Simulation summary

According to derived from Berry phases for the Born charges (r2SCAN+U), Mn<sub>3</sub>Nb<sub>6</sub>O<sub>11</sub> (space group P-3m1, #164) has a largest principal Born charge of Nb of 4.00 e.